First-principles data

Sb₂Te₃, atomically thin sheet by PBE+D4 => E_vac − E_VBM 4.91 eV